Calculated properties

| Crystal | Space group | System | Theory | Remark | Result |
|---|---|---|---|---|---|
| Al2SbAs | P-4m2 | Bi on Sb's site, an ordered alloy, with the pure elements as reservoirs | hybrid DFT (HSE06) | not checked against measurements | defect formation energy E^f for a mid-gap Fermi level 0.65 eV; q minimizing the formation energy E_f(q) at EF = Eg/2 above the VBM 0.00 e; formation energy (charge 0, Fermi level at VBM) 0.65 eV |
| an α-In2Se3-type monolayer of AlGaTe3 (Te-Al-Te-Ga-Te from the bottom) | - | the polar form is the one with its fourfold metal below, in a form with sixfold metals and the middle anion centred (AbCaB), on the polar form's lattice | HSE06 on r²SCAN+rVV10 geometries | not checked against measurements; the polar form is unstable | total energy referenced to the polar state 274.87 meV per 5-atom cell |
| reaction of HF(aq) with the low-k SiOCH model cluster Si(CH3)(OH)2-OSiH3 that cleaves the Si–O bond | - | 1 further explicit water, etchant at 1 mol/L, associative path | ωB97M-V/SMD//B3LYP-D4 | this method missed its lab check | Eel(reactant complex) − Eel(separated reactants) -28.2 kJ mol⁻¹; E_elec rel. to isolated reactants (TS1, Si-F formation, 2 × H transfer) 32.6 kJ mol⁻¹; electronic energy of the adduct intermediate relative to the separated reactants 6.7 kJ mol⁻¹; electronic energy of the second transition state (Si–O bond breaking with 2 hydrogen transfers) with respect to the isolated reactants 24.4 kJ mol⁻¹; ΔE_elec of the product complex vs. separated reactants -42.7 kJ mol⁻¹ |
| rutile TiO2 | P42/mnm | Zn_Ti defect, charge -1, spin 1/2, about Cs symmetry, nucleus: O with 3 Ti at 1.91 to 2.04 Å, 2.77 Å from the atom with the most spin, mean of 2 alike | r²SCAN on HSE06 geometries | this charge is never the stable one; in a test radical the isotropic part was over 25% off the all-electron value | ¹⁷O Fermi contact term -4.26 MHz; A_dip(¹⁷O) (A∥ = A_iso + 2A_dip) -4.30 MHz |
| ZnO (zinc oxide) | P63mc | wurtzite structure, in biaxial tension in (11-20), equal strains in the plane, free along its normal | DFT (r2SCAN) | - | lowest Christoffel eigenvalue ρv² over all propagation directions (13% biaxial strain) 0.5 GPa |
| Ti-O bond scission in TiF3-OSi(OH)3 (Ti silicate cluster model) by H2O2 in water without O-O bond cleavage | - | 3 further explicit waters, etchant at 1 mol/L, a path on which the metal first binds the new group | r²SCAN-D4/SMD//B3LYP-D4 | this method missed its lab check; in ωB97M-V/SMD it lies below a neighboring minimum, so is no barrier from that side; includes the metal's uptake of water; the metal may hold too few waters; forms with a further bridge, which can be much lower, were left out | ΔG‡(TS2, H transfer) measured from the separated reactants at 25 °C -26.5 kJ mol⁻¹; free energy of the H-transfer transition state TS3 relative to the isolated reactants at 25 °C -39.7 kJ mol⁻¹; free energy of the H-transfer transition state TS4 relative to the isolated reactants at 25 °C -42.1 kJ mol⁻¹ |
| aqueous reaction Si(NH2)3-NHSi(OH)3 + HF + H3O⁺ (Si–N cleavage, silicon nitride cluster model) | - | 3 further explicit waters, etchant at 1 mol/L, its parts already together, associative path | ωB97M-V/C-PCM//B3LYP-D4 | this method missed its lab check; in ωB97M-V/SMD it lies below a neighboring minimum, so is no barrier from that side | fourth transition-state free energy with respect to infinitely separated reactants (2 hydrogen transfers, 25 °C) -112.0 kJ mol⁻¹; Gibbs free energy of TS6 relative to the free reactants at 25 °C (H transfer) -136.0 kJ mol⁻¹ |
| MoSi2 (molybdenum silicide) | I4/mmm | cleavage through a sheet of Fe on Mo sites in the (001) plane, C11b structure, 2.44 Fe per nm² or 1 per 4 primitive cells of the plane, neutral cell, cut between atomic planes 1.33 Å apart, with Si outermost on both sides | DFT (r2SCAN) | not checked against measurements | change in relaxed work of separation per Fe atom (bulk-to-surface segregation energy, negative if embrittling) -1.25 eV; relaxed (W_sep − W_sep,pure)/W_sep,pure -9.9 %; relaxed W_sep (total for the two surfaces) 4.44 J/m² |
| 4H-SiC | - | Cl_C–H_i pair, on the quasi-cubic site of C, net spin 0 μB at charge +2 and 1 μB at charge +1 | DFT (r2SCAN) | depends on the cell's size; such values missed their lab check | Franck–Condon relaxation energy in charge state +2 after a vertical transition from charge state +1 0.67 eV; Huang–Rhys factor on the q = +2 potential energy surface, starting from the q = +1 structure 13; effective phonon energy ħΩ in charge state +2, along the +2/+1 configuration coordinate 48 meV; Franck–Condon relaxation energy in charge state +1 after a vertical transition from charge state +2 0.37 eV; Huang–Rhys factor on the q = +1 potential energy surface, starting from the q = +2 structure 7.8; effective phonon energy ħΩ in charge state +1, along the +2/+1 configuration coordinate 40 meV |
| gaseous CF3CF2CHF2 | - | name: 1,1,1,2,2,3,3-heptafluoropropane | binary-encounter-Bethe (BEB) theory on G0W0 levels//ωB97X-D3(BJ) | this method missed its lab check | σ_max (total electron-impact ionization) 12.6 Å² |
| bare In0.5Ga0.5As(110) surface | - | surface As atom (bonded to In, and to 2 O of the adsorbate; 0.5 Å above the adsorbate-free surface's top heavy atom) beside reacted O3 (split into O2 (on As and Ga) and O (on As and Ga)), coverage 0.69 per nm² | HSE06 ΔSCF on r²SCAN+rVV10 geometries | its lab check passed, but had no case like this; the alloy is an ordered stand-in; other products may be lower | arsenic 3d5/2 core-electron binding energy shift (ΔCEBE) from the same level in the substrate 2.01 eV |
| cubic GaAs | - | S_As–Si_Ga pair, charge 0, C3v symmetry, local vibrational mode: the 3rd highest of 3 | DFT (r2SCAN) | may lie within the host's longitudinal optical band | change in harmonic wavenumber when the defect's silicon-28 atom is replaced by silicon-30 -4.4 cm-1 |
| the gas-phase ion-pair formation e⁻ + MoO2Cl(NMe2) → MoO2Cl⁻ + NMe2⁺ (rearranged) + e⁻ | - | - | B2GP-PLYP-D3(BJ)//ωB97X-D3(BJ) | not checked against measurements; a ground state's spin is unsure | 0 K thermochemical threshold energy 7.34 eV |
| bare amorphous Al2O3 | - | one impact of a neutral 15 eV Ar atom, incident along the normal, aimed at a point 0.1 Å from the highest atom, which is O, on a line that passes 0.10 Å from O at the top and 1.49 Å from Al 0.5 Å below the top, slab at 0 K, depths below the host's highest atom, negative above it | r²SCAN molecular dynamics | one trajectory, not a mean; a learned potential made the glass | depth of the impinging particle after 1.3 fs of simulation time -3.34 Å; depth of the impinging particle after 8.9 fs of simulation time -2.69 Å; depth of the impinging particle after 16.7 fs of simulation time -2.04 Å; depth of the impinging particle after 23.8 fs of simulation time -1.54 Å; depth of the impinging particle after 27.8 fs of simulation time -1.33 Å; depth of the impinging particle after 56.1 fs of simulation time -0.69 Å |
| aqueous-phase Si-O bond breaking of the silylated oxide or low-k film cluster model Si(OH)3-OSi(CH3)3 by F⁻ | - | 3 further explicit waters, etchant at 1 mol/L, associative path | ωB97M-V/SMD//B3LYP-D4 | this method missed its lab check; the change with temperature is unreliable | activation free energy at 80 °C (largest rise from the reactants or any earlier minimum) 88.4 kJ mol⁻¹; log10 of the pseudo-first-order Eyring rate constant per bond in s⁻¹ at 80 °C and 1 mol/L etchant -0.2 |
| NiSi(010) (clean surface, Pnma indexing, b = shortest axis) | - | C atom (bonded to 3 H and Al; one of 2 alike) of intact adsorbed AlHMe2, coverage 0.89 per nm² | r²SCAN on r²SCAN+rVV10 geometries | the thin slab distorts; the surface is metastable, as it has a lower form; partly dissociated, with a bond stretched by over 18%; at best metastable, as a reacted form is lower | ground-state partial charge on C from Bader analysis -0.62 e; Q_Bader of C (final state, incl. core-hole charge) -1.35 e; adsorbate Bader electron gain in the core-hole state (overstates charge transfer) 0.34; range of initial-state C 1s core-level shifts among like atoms (max − min) 0.08 eV |
| the reaction H2O* → OH* + H* on Ir(111) precovered with 1.9 (Cp) per nm² | - | 1.61 nm² cell | harmonic transition-state theory on RPBE//rev-vdW-DF2 | the layer rearranges into a lower form than its reference; the layer has a lower arrangement that the search missed; counts from the reactant's rearranged layer; the top may be too high, as its layer is in a higher form than the reactant's | log10 k_fwd (s⁻¹) at 200 °C 5.8; log10 k_fwd (s⁻¹) at 300 °C 6.8; log10 k_fwd (s⁻¹) at 400 °C 7.6 |
| beta-Si3N4 | P63/m | Os on Si's site, charge +2, spin 1, about Cs symmetry | hybrid DFT (HSE06) | the ground state is unsure | sum of N atomic spin populations 0.87 electrons; sum of Os atomic spin populations 1.04 electrons; sum of Si atomic spin populations 0.09 electrons |
| reaction MoCp2Cl2* → Mo(cyclo[CCHCHCHCH])CpCl2* + H* on Mo(110) precovered with 11.4 H per nm² | - | 1.75 nm² cell | RPBE//rev-vdW-DF2 | an adsorbed state may be short-lived | Ea from the adsorbed reactant 1.43 eV |
| WN (tungsten nitride) | Pm-3m | Rh_W defect | RPBE on r²SCAN geometries | not checked against measurements | heat of solution of rhodium (references: bulk Rh and bulk W) 2.04 eV |
| the reaction HCOOH* → HCO* + OH* on Ru(10-15) precovered with 8.9 O per nm² | - | 1.35 nm² cell | harmonic transition-state theory on r²SCAN+rVV10//rev-vdW-DF2 | the same calculation in rev-vdW-DF2 missed its lab check on clean surfaces' barriers; the barrier may be too high, as the path starts above the reactants' lowest state; the layer rearranges into a higher form than its reference, and a lower one may exist; the search may have missed a lower arrangement of the layer | log10 k_fwd (s⁻¹) at 200 °C -1.0; log10 k_fwd (s⁻¹) at 300 °C 1.4; log10 k_fwd (s⁻¹) at 400 °C 3.1 |
| TaN | P-6m2 | interstitial Zn | PBEsol on r²SCAN geometries | not checked against measurements | dissolution energy of Zn, referenced to bulk Zn 9.46 eV |
| HfZrO4 (hafnium zirconium oxide) | Pc | Y_Zr defect, polar orthorhombic phase, Hf and Zr in alternate (001) planes, charge 0, spin 1/2, about C1 symmetry, nucleus: O with 2 Hf at 2.05 to 2.28 Å and 1 Zr at 2.18 Å, 2.39 Å from the atom with the most spin | hybrid DFT (HSE06) | a lower, rearranged state exists | p-orbital spin population in the atom's PAW sphere 0.231 electrons |
| amorphous indium zinc oxide with an atomic In:Zn ratio of 5:1 | - | Zn atom (neighbours O at 1.91, 1.91, 2.04 and 2.09 Å; nearest metal Zn at 2.68 Å), defect-free, quenched sample 3 | DFT (r2SCAN) | not checked against measurements; a learned potential made the glass | ΔEB(Zn 1s, initial state) with respect to the pristine-film Zn average -0.07 eV |
| m-phase HfO2(010) film between TiN(001) contacts | - | O atom (bonded to 3 Hf at 2.08 to 2.16 Å and 1 Ti at 2.23 Å; 2.9 Å from the defect's centre; 2.2 Å into the monoclinic HfO2(010) from the electrode's outer plane) at an O vacancy (2.2 Å into the monoclinic HfO2(010) from the electrode's outer plane) in a stack | LAK ΔSCF on r²SCAN geometries | atoms' shifts narrowly missed their lab check; one small model of the interface; the stack has a lower, rebuilt form | O 1s core-level shift relative to the same atom in the defect-free structure -0.13 eV |
| reaction 3 Ni(tmeda)Cl2(g) + 7 AlI3(g) → Ni3Al(s) + 6 AlClI2(g) + 3 tmeda(g) + 9/2 I2(g) | - | tmeda: tetramethylethylenediamine | CCSD(T) with measured sublimation enthalpies and rev-vdW-DF2's formation energy of the solid | - | enthalpy change of the reaction at 298 K 5.94 eV |
| BN | F-43m | Fe on B's site, charge -2, 3 unpaired electrons, no free-carrier scattering | PBEsol (partly with r²SCAN force constants) + T-matrix and Boltzmann transport | the same calculation in r2SCAN missed its lab check on dopants that give free carriers; the defect's scattering is probably a little low; leaves out scattering by the defect's spin or reorientation; from a small supercell, whose images affect the defect strongly | kL (300 K, defect conc. 1e17 cm⁻³) 864 W m-1 K-1; κph (T = 300 K, n_def = 1 × 10¹⁸ cm⁻³) 832 W m-1 K-1; lattice thermal conductivity at 300 K for a defect concentration of 1 × 10¹⁹ cm⁻³ 678 W m-1 K-1; lattice heat conductivity for 1 × 10²⁰ defects per cubic centimetre at 300 K 330 W m-1 K-1; κL at 300 K with 1 × 10²¹ defects/cm³ 103 W m-1 K-1 |
| the aqueous oxidation of the Si-Si bond of SiF2-Si on an edge of a ten-atom cage cut from silicon and capped with H, as on a (100) face (a cluster model of silicon) by H2O2 with HF | - | 3 further explicit waters, etchant at 1 mol/L, its parts already together, multistep oxidation | PBE0-D3(BJ)/SMD//B3LYP-D4 | this method missed its lab check | reactant-complex free energy at 25 °C, referenced to the free reactants 36.0 kJ mol⁻¹; free energy of the adduct intermediate relative to the isolated reactants at 25 °C 44.2 kJ mol⁻¹; relative Gibbs energy of TS2 at 25 °C (forming Si-O, breaking Si-Si and O-O, transferring H, separated reactants = 0) 48.2 kJ mol⁻¹; G(product complex) − G(separated reactants) at 25 °C -484.3 kJ mol⁻¹ |
| monoclinic HfO2 | P21/c | Ti on Hf's site next to interstitial N, net spin 0 μB at charge +3 and 1 μB at charge +2, in a metastable form at charge +2 | DFT (r2SCAN) | it has rearranged away from the named sites | generalised configuration coordinate offset ΔQ between the +3 and +2 charge states 1.83 amu^½ Å; maximum ionic displacement between the +3 and +2 charge states 0.13 Å |
| BP (space group F-43m) doped with Te to 2.7×10²¹ cm⁻³ (6.25% substitution of P) | - | periodic array of neutral dopants, at the undoped r2SCAN lattice | DFT (r2SCAN) | not checked against measurements | Δ_SOC(EF − EC) for the undoped host with rigid bands at the same electron concentration n 0.000 eV |
| HfS2(P-3m1):As_S 2.08%, 6.2×10²⁰ cm⁻³ | - | bulk layered crystal, periodic array of neutral dopants, at the undoped r2SCAN+rVV10 lattice, no spin-orbit coupling | HSE06 on r²SCAN+rVV10 geometries | not checked against measurements; one dopant per cell can't show mixed charge states | number of free charge carriers in the host bands per impurity atom 0.00 |
| monoclinic ZrO2 | - | F_O–Y_Zr pair, charge -1, spin 1/2, on the O site with 3 Zr at a mean 2.09 Å, about C1 symmetry, nucleus: O with 4 Zr at 2.14 to 2.30 Å, 2.14 Å from the atom with the most spin | r²SCAN on HSE06 geometries | - | CQ(¹⁷O) 0.33 MHz; net spin within the atom's Voronoi cell 0.070 electrons |